Relaxed structures from a DFT study of Cr on Si's site at the perfect screw dislocation in Si (Fd-3m)

They can include metastable forms and reference structures, such as a clean host or a free molecule. Learned potentials proposed many of the starting structures, and made any amorphous part.

The defect in the dipole's cell (CrSi575, net moment 4 μB), relaxed in r2SCAN:
576
Lattice="20.3435 -18.8596 1.9249 19.8426 18.8596 -1.9245 0 0 15.3992" pbc="T T T"
Si 28.892 9.807 -0.949
Si 13.275 8.993 -0.723
Si 26.66 9.058 -0.732
Si 13.275 6.63 -0.644
Si 15.5 9.783 -0.566
Si 24.412 13.007 -0.572
Si 17.764 5.879 -0.466
Si 24.446 5.915 -0.528
Si 19.984 6.683 -0.451
Si 19.974 9.04 -0.496
Si 22.197 9.842 -0.534
Si 15.496 12.142 -0.538
Si 22.188 12.201 -0.483
Si 17.717 12.938 -0.452
Si 17.793 3.524 -0.323
Si 17.697 15.294 -0.321
Si 19.91 16.105 -0.292
Si 13.571 -0.452 0.046
Si 26.681 -0.37 0.038
Si 15.736 0.365 -0.032
Si 32.46 0.352 -0.031
Si 39.056 0.387 0.012
Si 19.847 18.457 -0.041
Si 5.594 0.44 0.082
Si 24.647 -3.506 0.387
Si 13.502 -2.812 0.359
Si 5.486 2.785 0.358
Si 34.537 3.485 0.407
Si 26.867 -2.696 0.522
Si 28.765 0.557 0.468
Si 11.318 -3.704 0.645
Si 32.324 2.676 0.553
Si 7.717 3.51 0.606
Si 11.306 -6.024 0.721
Si 7.71 5.885 0.697
Si 29.145 -6.656 0.818
Si 30.015 6.668 0.861
Si 30.022 9.027 0.931
Si 9.055 -6.692 1.048
Si 9.925 6.655 1.039
Si 9.924 9.02 0.953
Si 31.359 -5.874 1.145
Si 31.358 -3.493 1.217
Si 27.761 6.011 1.187
Si 12.159 9.769 1.167
Si 25.548 9.843 1.24
Si 12.205 2.681 1.344
Si 27.749 3.695 1.272
Si 14.408 5.853 1.329
Si 25.545 12.209 1.302
Si 6.762 -2.667 1.382
Si 16.632 6.65 1.432
Si 23.328 6.701 1.407
Si 16.623 9.008 1.378
Si 23.32 9.06 1.374
Si 18.846 9.808 1.427
Si 14.378 12.917 1.379
Si 4.543 -3.489 1.503
Si 33.589 -2.784 1.518
Si 25.569 2.791 1.544
Si 14.425 3.492 1.484
Si 21.107 5.901 1.481
Si 18.835 12.164 1.469
Si 21.055 12.967 1.465
Si 10.286 -0.55 1.605
Si 18.918 2.736 1.636
Si 21.131 3.545 1.616
Si 21.025 15.321 1.606
Si 23.332 -0.382 1.926
Si 33.533 -0.442 1.879
Si 2.195 0.415 1.91
Si 12.406 0.355 1.882
Si 18.991 0.386 1.9
Si 25.496 0.432 1.861
Si 35.739 0.366 1.939
Si 16.783 -0.429 1.951
Si 6.672 -0.341 2.03
Si 19.157 -16.121 2.185
Si 21.368 -15.306 2.204
Si 21.278 -3.54 2.203
Si 16.83 -2.783 2.183
Si 23.488 -2.725 2.247
Si 21.347 -12.951 2.333
Si 19.087 -6.699 2.336
Si 21.305 -5.894 2.343
Si 14.618 -3.589 2.289
Si 35.667 2.711 2.28
Si 4.36 3.573 2.284
Si 16.887 -12.215 2.379
Si 23.566 -12.148 2.405
Si 16.877 -9.858 2.427
Si 23.565 -9.79 2.435
Si 19.098 -9.055 2.38
Si 14.63 -5.945 2.421
Si 14.666 -13.016 2.477
Si 25.789 -6.627 2.502
Si 10.154 -2.775 2.513
Si 12.413 -9.093 2.629
Si 25.784 -8.982 2.569
Si 12.416 -6.743 2.633
Si 28.039 -3.486 2.558
Si 31.157 3.495 2.587
Si 28.024 -5.856 2.683
Si 8.812 2.867 2.652
Si 31.153 5.856 2.716
Si 8.708 0.561 2.931
Si 28.759 0.603 2.919
Si 28.893 9.828 2.91
Si 7.935 -5.871 3.039
Si 11.058 5.85 3.032
Si 32.507 -6.737 3.071
Si 28.903 2.908 3.127
Si 13.279 8.994 3.14
Si 7.946 -3.501 3.157
Si 30.25 -2.748 3.162
Si 11.061 3.483 3.178
Si 13.284 6.634 3.216
Si 26.657 6.726 3.168
Si 26.66 9.079 3.152
Si 24.438 5.931 3.335
Si 15.503 9.783 3.288
Si 22.194 9.834 3.315
Si 15.496 12.141 3.319
Si 24.41 12.993 3.268
Si 34.713 -3.586 3.438
Si 17.758 5.872 3.383
Si 19.98 6.676 3.397
Si 19.97 9.033 3.352
Si 22.186 12.192 3.364
Si 17.715 12.941 3.403
Si 36.927 -2.783 3.548
Si 3.392 -2.721 3.486
Si 15.566 2.705 3.471
Si 17.784 3.514 3.525
Si 24.453 3.576 3.464
Si 17.69 15.298 3.541
Si 22.244 2.768 3.567
Si 19.902 16.107 3.567
Si 3.235 -0.381 3.828
Si 36.895 -0.431 3.81
Si 26.738 -0.334 3.754
Si 15.613 0.361 3.83
Si 22.281 0.418 3.835
Si 13.386 -0.456 3.93
Si 20.095 -0.402 3.859
Si 5.402 0.433 3.903
Si 32.508 0.365 3.888
Si 39.094 0.385 3.85
Si 19.825 18.455 3.85
Si 22.493 -16.095 4.103
Si 18.039 -15.341 4.147
Si 17.948 -3.568 4.123
Si 20.157 -2.754 4.098
Si 30.386 -0.543 4.132
Si 24.632 -3.49 4.231
Si 13.491 -2.802 4.209
Si 5.47 2.792 4.21
Si 18.011 -12.985 4.283
Si 24.686 -12.933 4.332
Si 20.23 -12.179 4.269
Si 20.22 -9.822 4.307
Si 22.442 -9.018 4.346
Si 15.754 -6.726 4.334
Si 22.434 -6.66 4.292
Si 17.97 -5.924 4.255
Si 26.85 -2.669 4.342
Si 34.526 3.489 4.264
Si 13.542 -12.238 4.446
Si 15.758 -9.082 4.368
Si 24.656 -5.852 4.383
Si 32.306 2.687 4.415
Si 26.909 -12.152 4.5
Si 13.54 -9.886 4.509
Si 26.908 -9.797 4.508
Si 11.259 -3.526 4.46
Si 7.655 3.682 4.492
Si 11.267 -5.902 4.559
Si 7.667 6.001 4.562
Si 29.137 -9.045 4.748
Si 29.144 -6.687 4.667
Si 30.019 6.656 4.706
Si 9.927 9.02 4.803
Si 30.021 9.018 4.776
Si 9.051 -6.668 4.908
Si 9.92 6.664 4.884
Si 31.396 -6.019 4.978
Si 31.413 -3.699 5.02
Si 12.159 9.764 5.039
Si 27.801 3.546 5.15
Si 27.796 5.909 5.05
Si 25.533 9.869 5.1
Si 6.772 -2.699 5.202
Si 12.214 2.651 5.224
Si 14.407 5.84 5.187
Si 16.625 9.003 5.23
Si 23.314 9.063 5.23
Si 25.531 12.223 5.161
Si 14.376 12.916 5.239
Si 4.55 -3.508 5.341
Si 14.433 3.475 5.344
Si 21.099 5.906 5.335
Si 16.632 6.643 5.285
Si 23.318 6.706 5.266
Si 18.849 9.805 5.277
Si 18.841 12.163 5.318
Si 21.063 12.969 5.313
Si 33.593 -2.81 5.365
Si 25.578 2.789 5.392
Si 8.689 0.531 5.454
Si 18.912 2.738 5.487
Si 21.124 3.551 5.471
Si 21.038 15.326 5.453
Si 33.657 -0.455 5.725
Si 6.57 -0.374 5.735
Si 18.979 0.387 5.741
Si 25.654 0.442 5.683
Si 16.786 -0.43 5.762
Si 23.441 -0.373 5.768
Si 2.191 0.411 5.817
Si 35.824 0.358 5.785
Si 12.303 0.325 5.877
Si 19.168 -16.125 6.035
Si 16.826 -2.782 6.026
Si 21.379 -15.316 6.052
Si 14.616 -3.592 6.136
Si 21.279 -3.533 6.055
Si 23.49 -2.719 6.099
Si 35.675 2.699 6.122
Si 4.355 3.569 6.142
Si 21.353 -12.96 6.182
Si 16.885 -12.212 6.232
Si 19.098 -9.052 6.233
Si 19.088 -6.695 6.189
Si 21.306 -5.889 6.194
Si 14.664 -13.013 6.335
Si 23.571 -12.158 6.256
Si 16.877 -9.855 6.279
Si 23.562 -9.803 6.284
Si 25.778 -6.661 6.343
Si 14.632 -5.947 6.263
Si 25.788 -9.022 6.411
Si 12.409 -6.731 6.437
Si 27.997 -3.515 6.37
Si 8.821 2.756 6.36
Si 12.408 -9.088 6.453
Si 28.002 -5.879 6.52
Si 10.164 -2.883 6.507
Si 31.13 3.477 6.453
Si 30.368 -0.596 6.623
Si 31.139 5.847 6.569
Si 10.268 -0.577 6.781
Si 28.892 9.814 6.756
Si 7.918 -5.864 6.9
Si 30.25 -2.906 6.854
Si 11.041 5.85 6.878
Si 32.507 -6.748 6.956
Si 7.916 -3.498 7.037
Si 11.029 3.481 7.001
Si 26.658 6.723 6.985
Si 13.278 8.981 6.999
Si 26.658 9.072 6.983
Si 28.915 2.761 7.064
Si 13.276 6.622 7.068
Si 15.502 9.778 7.139
Si 24.412 13.006 7.132
Si 17.764 5.879 7.237
Si 24.444 5.922 7.182
Si 19.973 9.04 7.207
Si 22.196 9.842 7.17
Si 15.499 12.135 7.17
Si 22.188 12.201 7.219
Si 34.699 -3.588 7.297
Si 3.414 -2.723 7.328
Si 15.582 2.71 7.332
Si 24.462 3.566 7.318
Si 19.983 6.683 7.253
Si 17.719 12.936 7.251
Si 36.909 -2.783 7.41
Si 22.248 2.765 7.413
Si 17.794 3.524 7.381
Si 17.696 15.291 7.384
Si 19.909 16.104 7.41
Si 32.379 0.298 7.599
Si 13.572 -0.45 7.75
Si 3.371 -0.379 7.687
Si 20.099 -0.4 7.7
Si 26.66 -0.383 7.699
Si 36.835 -0.437 7.716
Si 15.736 0.367 7.674
Si 22.312 0.414 7.664
Si 39.035 0.379 7.727
Si 19.842 18.456 7.665
Si 5.596 0.439 7.784
Si 20.158 -2.753 7.95
Si 28.781 0.524 7.904
Si 22.485 -16.095 7.968
Si 18.041 -15.342 7.993
Si 17.945 -3.562 7.973
Si 18.012 -12.988 8.13
Si 20.229 -12.183 8.115
Si 22.428 -6.67 8.14
Si 17.966 -5.92 8.106
Si 24.621 -3.517 8.072
Si 13.504 -2.81 8.061
Si 5.486 2.785 8.059
Si 34.519 3.461 8.102
Si 24.685 -12.936 8.193
Si 20.219 -9.828 8.155
Si 15.752 -9.082 8.22
Si 22.438 -9.026 8.193
Si 15.746 -6.724 8.186
Si 24.647 -5.874 8.225
Si 26.834 -2.717 8.193
Si 32.304 2.632 8.232
Si 13.526 -12.232 8.298
Si 11.319 -3.702 8.346
Si 7.717 3.51 8.307
Si 26.9 -12.136 8.398
Si 13.525 -9.867 8.356
Si 26.901 -9.788 8.386
Si 11.307 -6.021 8.423
Si 7.709 5.886 8.399
Si 29.132 -6.689 8.508
Si 29.137 -9.048 8.598
Si 30.022 6.664 8.561
Si 30.024 9.024 8.631
Si 9.924 6.658 8.741
Si 9.922 9.023 8.656
Si 9.055 -6.687 8.751
Si 31.359 -5.951 8.826
Si 31.365 -3.598 8.854
Si 27.779 5.979 8.889
Si 12.152 9.783 8.881
Si 12.204 2.682 9.046
Si 27.785 3.653 8.969
Si 14.408 5.853 9.039
Si 25.548 9.846 8.952
Si 25.545 12.211 9.009
Si 6.763 -2.666 9.082
Si 16.632 6.65 9.135
Si 23.328 6.704 9.115
Si 16.624 9.007 9.082
Si 23.32 9.062 9.078
Si 18.846 9.808 9.129
Si 14.375 12.923 9.08
Si 4.544 -3.49 9.205
Si 33.562 -2.8 9.219
Si 25.594 2.784 9.245
Si 14.424 3.493 9.19
Si 21.108 5.902 9.186
Si 18.836 12.164 9.171
Si 21.055 12.967 9.166
Si 10.286 -0.549 9.304
Si 18.921 2.737 9.34
Si 21.134 3.545 9.323
Si 21.027 15.321 9.306
Si 33.365 -0.47 9.606
Si 23.4 -0.378 9.644
Si 35.622 0.336 9.647
Si 2.192 0.415 9.612
Si 12.405 0.357 9.583
Si 18.994 0.386 9.611
Si 25.59 0.428 9.585
Si 16.786 -0.429 9.657
Si 6.676 -0.34 9.731
Si 19.147 -16.129 9.893
Si 21.36 -15.313 9.907
Si 21.285 -3.538 9.906
Si 16.832 -2.783 9.886
Si 21.34 -12.959 10.035
Si 19.088 -6.701 10.037
Si 21.307 -5.894 10.044
Si 14.62 -3.589 9.991
Si 23.5 -2.727 9.951
Si 35.632 2.684 9.985
Si 4.36 3.575 9.986
Si 16.879 -12.225 10.078
Si 23.558 -12.158 10.106
Si 16.874 -9.865 10.127
Si 23.554 -9.803 10.135
Si 19.095 -9.059 10.081
Si 14.631 -5.945 10.122
Si 14.657 -13.033 10.173
Si 25.765 -6.652 10.196
Si 27.987 -3.548 10.202
Si 10.154 -2.774 10.214
Si 12.415 -9.094 10.33
Si 25.772 -9.001 10.267
Si 12.417 -6.745 10.334
Si 31.166 3.471 10.278
Si 27.995 -5.9 10.367
Si 29.024 0.45 10.366
Si 8.813 2.869 10.353
Si 31.159 5.836 10.411
Si 30.174 -2.739 10.626
Si 8.71 0.563 10.632
Si 28.896 9.821 10.61
Si 7.935 -5.87 10.742
Si 11.058 5.856 10.734
Si 32.495 -6.717 10.787
Si 28.95 2.766 10.784
Si 13.273 9.011 10.849
Si 7.946 -3.5 10.858
Si 11.061 3.488 10.879
Si 13.28 6.645 10.921
Si 26.674 6.697 10.869
Si 26.668 9.059 10.853
Si 24.448 5.921 11.035
Si 15.502 9.789 10.989
Si 22.193 9.836 11.016
Si 15.492 12.146 11.018
Si 24.409 12.997 10.97
Si 34.704 -3.581 11.135
Si 17.758 5.872 11.084
Si 19.979 6.677 11.098
Si 19.971 9.034 11.053
Si 22.186 12.194 11.065
Si 17.714 12.944 11.102
Si 36.918 -2.781 11.248
Si 3.393 -2.719 11.186
Si 15.566 2.702 11.171
Si 17.783 3.515 11.225
Si 24.472 3.565 11.164
Si 17.69 15.301 11.235
Si 22.259 2.762 11.267
Si 19.903 16.109 11.264
Si 3.24 -0.378 11.525
Si 26.922 -0.358 11.455
Si 36.852 -0.429 11.497
Si 15.607 0.359 11.53
Si 22.316 0.412 11.54
Si 39.065 0.383 11.542
Si 19.826 18.459 11.533
Si 13.382 -0.458 11.63
Si 20.119 -0.403 11.56
Si 5.406 0.436 11.601
Si 32.217 0.271 11.652
Si 22.493 -16.095 11.804
Si 18.011 -15.358 11.849
Si 17.954 -3.569 11.824
Si 20.166 -2.755 11.801
Si 24.646 -3.495 11.933
Si 13.489 -2.803 11.909
Si 5.473 2.796 11.91
Si 17.997 -12.999 11.984
Si 24.688 -12.93 12.033
Si 20.219 -12.187 11.97
Si 20.216 -9.828 12.008
Si 22.438 -9.022 12.046
Si 15.755 -6.729 12.034
Si 22.435 -6.663 11.994
Si 17.972 -5.925 11.955
Si 26.877 -2.692 12.028
Si 34.481 3.456 11.967
Si 13.541 -12.248 12.145
Si 15.756 -9.086 12.068
Si 24.659 -5.857 12.084
Cr 30.067 -0.839 12.142
Si 32.257 2.623 12.129
Si 26.911 -12.144 12.201
Si 13.54 -9.894 12.208
Si 26.911 -9.787 12.21
Si 11.258 -3.528 12.16
Si 7.658 3.689 12.192
Si 11.266 -5.904 12.259
Si 7.671 6.009 12.263
Si 29.14 -9.026 12.449
Si 29.136 -6.661 12.362
Si 30.026 6.635 12.402
Si 9.927 9.041 12.504
Si 30.021 9.002 12.474
Si 9.051 -6.674 12.608
Si 9.922 6.679 12.584
Si 31.361 -5.899 12.654
Si 31.368 -3.527 12.659
Si 27.819 5.84 12.737
Si 12.146 9.822 12.73
Si 27.845 3.45 12.835
Si 25.535 9.865 12.792
Si 6.772 -2.697 12.902
Si 12.214 2.651 12.923
Si 14.408 5.84 12.883
Si 16.625 9.005 12.928
Si 23.315 9.061 12.926
Si 25.532 12.22 12.858
Si 14.371 12.934 12.932
Si 4.55 -3.505 13.041
Si 14.433 3.475 13.042
Si 21.101 5.904 13.032
Si 16.631 6.645 12.984
Si 23.321 6.703 12.96
Si 18.849 9.807 12.976
Si 18.841 12.165 13.016
Si 21.062 12.971 13.012
Si 33.586 -2.769 13.053
Si 25.601 2.765 13.086
Si 8.69 0.533 13.153
Si 18.913 2.737 13.183
Si 21.126 3.549 13.164
Si 21.038 15.329 13.15
Si 6.572 -0.372 13.434
Si 33.606 -0.412 13.403
Si 18.977 0.384 13.429
Si 25.744 0.422 13.364
Si 16.784 -0.433 13.455
Si 23.5 -0.379 13.462
Si 2.192 0.414 13.508
Si 35.792 0.365 13.475
Si 12.3 0.325 13.575
Si 19.159 -16.126 13.731
Si 16.825 -2.785 13.724
Si 21.373 -15.316 13.75
Si 14.614 -3.595 13.834
Si 21.293 -3.533 13.758
Si 23.512 -2.722 13.805
Si 35.669 2.705 13.818
Si 4.357 3.574 13.84
Si 21.352 -12.959 13.881
Si 16.87 -12.226 13.932
Si 19.094 -9.056 13.933
Si 19.09 -6.698 13.89
Si 21.31 -5.89 13.896
Si 14.648 -13.039 14.036
Si 23.572 -12.153 13.955
Si 16.872 -9.865 13.979
Si 23.567 -9.796 13.984
Si 25.79 -6.645 14.048
Si 14.63 -5.951 13.961
Si 25.794 -9.009 14.113
Si 12.407 -6.737 14.136
Si 28.021 -3.478 14.08
Si 8.822 2.758 14.059
Si 12.407 -9.096 14.151
Si 28.015 -5.851 14.227
Si 10.162 -2.884 14.206
Si 31.117 3.463 14.164
Si 31.135 5.835 14.277
Si 10.267 -0.577 14.481
Si 32.48 -6.664 14.642
Si 7.918 -5.866 14.598
Si 30.254 -2.771 14.567
Si 30.398 -0.419 14.606
Si 11.042 5.853 14.573
Si 7.915 -3.5 14.736
Si 11.03 3.484 14.699
Si 26.663 6.705 14.658
Si 28.915 2.739 14.825
Si 34.697 -3.57 14.98
Si 3.413 -2.72 15.027
Si 15.582 2.708 15.027
Si 24.463 3.558 15.002
Si 36.913 -2.775 15.103
Si 22.247 2.761 15.104
Si 22.304 0.408 15.332
Si 3.369 -0.377 15.382
Si 20.092 -0.404 15.381
Si 36.863 -0.426 15.382
Si 20.156 -2.754 15.644
Si 22.488 -16.092 15.663
Si 18.036 -15.339 15.69
Si 17.943 -3.564 15.669
Si 18.013 -12.985 15.828
Si 20.23 -12.18 15.813
Si 22.436 -6.664 15.842
Si 17.964 -5.922 15.804
Si 24.69 -12.929 15.892
Si 20.222 -9.825 15.854
Si 15.749 -9.085 15.918
Si 22.443 -9.02 15.893
Si 15.744 -6.727 15.884
Si 24.658 -5.863 15.932
Si 13.521 -12.239 15.999
Si 26.905 -12.126 16.099
Si 13.523 -9.872 16.056
Si 26.909 -9.774 16.087
Si 29.143 -9.024 16.302
